Within MACE-MPA-0 (machine-learned potential), TaNb$_{3}$N$_{4}$ [Pm] is found to have a ΔH$_{f}$ of -0.83 eV/atom. Within SevenNet-0 (machine-learned potential), In$_{2}$GaAlN$_{4}$ [Ama2] is found to have a ΔH$_{f}$ of -0.41 eV/atom. A two-dimensional crystal of Sb$_{2}$Te$_{2}$S was studied in DFT (PBE), where its ΔH$_{f}$ equals -0.17 eV/atom. Within DFT (PBE), PdCoB [Fmmm] is found to have a ΔH$_{f}$ of 0.01 eV/atom. Within PW91, Sc$_{2}$BiAlO$_{6}$ [P-6m2] (remark: doubtful: it includes the strain energy of another functional's geometry) is found to have a ΔH$_{f}$ of -2.57 eV/atom. DyGaO$_{3}$ [R3c] was studied in MACE-MPA-0 (machine-learned potential), where its ΔH$_{f}$ equals -2.83 eV/atom. CaBe2Ge2-type SrPt$_{2}$As$_{2}$ was studied in DFT (PBE), where its ΔH$_{f}$ equals -0.74 eV/atom. delta′-NbN [P63/mmc] (started as NiAs type) was studied in SevenNet-l3i5 (machine-learned potential), where its ΔH$_{f}$ equals -0.95 eV/atom. Experimentally, NbN (phase not stated) has a formation enthalpy of -246.7 kJ/mol (298 K).